DFT results

A (110) thin film of Cs2TlMnCl6 (slab thickness of about 8 Å, indexed in the ordered cell, Cl atoms nearest the surface replaced with F) was studied in r²SCAN, where its magnetic moment per atom equals 0.4 μ_B/atom.
A (110) slab of MnCo4Pd (P2/m, monoclinic) (film 8.9 angstroms in thickness) was studied in PBEsol, where its magnetic moment per atom equals 1.8 μ_B/atom.
The (110) surface of Mn4FeNi5 (C2/m) (7.7 Å film) was studied in r²SCAN, where its magnetic moment per atom equals 2.3 μ_B/atom.
Within PBEsol, a (010) slab of Sc2MnFeCGe2 (Cm, monoclinic) (film 9.2 angstroms in thickness) is found to have a magnetic moment per atom of 0.3 μ_B/atom.
Ba2SrFeSn2O9 (P3m1, trigonal) was studied in HSE06, where its magnetic moment per atom equals 0.3 μ_B/atom.
A (0001) thin film of CoPd (t_film ≈ 8 Å, surface ∥ parent {111}_cubic, outermost Pd → Ag) was studied in PBEsol+SOC, where its magnetic moment per atom equals 0.9 μ_B/atom.
Within r2SCAN+D3(BJ), a sheet of AgCoCl3 (Cmc21) (1 layer) (remark: not the ground state) is found to have a magnetic moment per atom of 0.6 μ_B/atom.
A (010) slab of Ba2CoB2O6 (C2/m, monoclinic) (film 7.9 angstroms in thickness) was studied in PBEsol (remark: not the ground state), where its magnetic moment per atom equals 0.3 μ_B/atom.
LaCrOSe2 (C2/m) was studied in r2SCAN+rVV10, where its magnetic moment per atom equals 0.6 μ_B/atom.
A (010) thin film of LuYO4 (slab thickness of about 7 Å, indexed in the ordered cell, Lu atoms nearest the surface replaced with Dy) was studied in HSE06, where its magnetic moment per atom equals 0.4 μ_B/atom.
Within rMS-RPBEl, a (101) slab of Cs2IrCl4Br2 (I4/mmm, tetragonal) (film 11.9 angstroms in thickness) is found to have a magnetic moment per atom of 0.1 μ_B/atom.
Within vdW-DF-cx, a free-standing 2D crystal of HfTiV2Se8 (C2/m, monoclinic) (2-layer-thick film) is found to have a magnetic moment per atom of 0.2 μ_B/atom.
A (110) slab of Ti3Co5Al2 (P4/mmm, tetragonal) (film 6.2 angstroms in thickness) was studied in r²SCAN (remark: doubtful), where its magnetic moment per atom equals 0.3 μ_B/atom.
A (001) slab of Ir2NiO6 (P42/mnm, tetragonal) (film 4.6 angstroms in thickness) was studied in BEEF-vdW (remark: doubtful), where its magnetic moment per atom equals 0.2 μ_B/atom.
A (100) thin film of Pt3Ni (about 8 Å thick, with cobalt in place of the outermost nickel) was studied in WC, where its magnetic moment per atom equals 0.5 μ_B/atom.
Within r2SCAN+rVV10, a (11-20) slab of Mg2NiO3 (P-3m1, trigonal) (film 7.5 angstroms in thickness) is found to have a magnetic moment per atom of 0.3 μ_B/atom.
A (110) slab of K2OsBr6 (potassium hexabromoosmate) (C2/m, monoclinic) (film 11.7 angstroms in thickness) was studied in PBEsol, where its magnetic moment per atom equals 0.2 μ_B/atom.
Within optPBE-vdW, the (10-10) surface of RuCoNi2 (R-3m) (5.9 Å film) is found to have a magnetic moment per atom of 0.7 μ_B/atom.
FeCoNi3 (I4mm, tetragonal) was studied in TM, where its magnetic moment per atom equals 1.3 μ_B/atom.
CoAl5 (P-3m1, trigonal) was studied in optB88-vdW, where its magnetic moment per atom equals 0.1 μ_B/atom.
Within r²SCAN, a (001) slab of Y2FeC2 (C2/m, monoclinic) (film 5.6 angstroms in thickness) (remark: doubtful: the cell isn't fully relaxed) is found to have a magnetic moment per atom of 0.4 μ_B/atom.
FeCo4PtNi6 (Immm, orthorhombic) was studied in r²SCAN, where its magnetic moment per atom equals 1.3 μ_B/atom.
A (010) slab of Na2AuCoO4 (Amm2, orthorhombic) (film 3.6 angstroms in thickness) was studied in r²SCAN (remark: not the ground state), where its magnetic moment per atom equals 0.2 μ_B/atom.
USi (uranium monosilicide) (Pnma, orthorhombic) was studied in HISS, where its magnetic moment per atom equals 1.1 μ_B/atom.
Within PBEsol, RuCo2Al (Fm-3m, cubic) is found to have a magnetic moment per atom of 1.0 μ_B/atom.
Within HSE06, a (100) slab of FePt2Ni (I-4m2, tetragonal) (film 9.3 angstroms in thickness) is found to have a magnetic moment per atom of 1.3 μ_B/atom.
Within HSE06, a (110) slab of MgFe4Rh5 (P4/mmm, tetragonal) (film 8.4 angstroms in thickness) is found to have a magnetic moment per atom of 1.8 μ_B/atom.
Within r²SCAN, a (110) slab of IrCoAl2 (P4/mmm, tetragonal) (film 10.3 angstroms in thickness) is found to have a magnetic moment per atom of 0.1 μ_B/atom.
Within PBEsol, a (11-20) slab of MgLa2MnO6 (R-3, rhombohedral) (film 11.0 angstroms in thickness) is found to have a magnetic moment per atom of 0.3 μ_B/atom.
A (100) slab of FeCoGa (I4mm, tetragonal) (film 5.7 angstroms in thickness) was studied in PBEsol, where its magnetic moment per atom equals 1.2 μ_B/atom.
The (11-20) surface of FeCo3Ni3 (R3m) (3.7 Å film) was studied in optPBE-vdW, where its magnetic moment per atom equals 1.5 μ_B/atom.
Within LDA, a (110) slab of FePtCu (Imm2, orthorhombic) (film 8.6 angstroms in thickness) is found to have a magnetic moment per atom of 1.1 μ_B/atom.